Calculated properties

1. intermetallic Cu₂HfGa(202̄3) slab [P6₃/mmc, #194]: GGA-PBEsol work function 4.39 eV
2. potassium lead sulfide KPb₄S₅ [C2/m, #12], (101) slab: r2SCAN+rVV10 work function 4.64 eV
3. intermetallic MnCo₅Al₄(112̄0) slab [R3̄m, #166]: r²SCAN work function 4.79 eV
4. intermetallic Ti₃Co₄Zn(101̄1) slab [R3̄m, #166]: r²SCAN work function 4.16 eV
5. Ta8Mn [I4/mmm], (301) surface, no spin: r²SCAN work function 4.74 eV
6. Sb3TeSe2 [P-3m1], (0001) surface: r2SCAN+rVV10 work function 4.46 eV
7. intermetallic La₂In(0001) slab [P6₃/mmc, #194]: GGA-PBEsol work function 2.87 eV
8. platinum silicide Pt₆Si₅ [P2₁/m, #11], (001) slab: r²SCAN work function 5.11 eV
9. intermetallic Mn₃Fe(111) slab [P4/mmm, #123]: r²SCAN work function 4.64 eV
10. Cu₂GeSeS₂(010) slab [Imm2, #44]: r²SCAN work function 4.64 eV
11. Pr2Pd3Ge5 [Ibam], (010) surface: r²SCAN work function 4.17 eV
12. PrAl2Si2 [P-3m1], (0001) surface: r²SCAN work function 4.34 eV